DFT results

r²SCAN gives MnCoRhAs in F-43m a ρ of 9.14 g/cm³, a cohesive energy of 4.35 eV/atom and a density of states at the Fermi level of 0.254 per eV per atom.

GGA-PBEsol predicts that tetragonal V9As in P4/m has a ρ of 6.82 g/cm³ and a density of states at the Fermi level of 1.27 per eV per atom.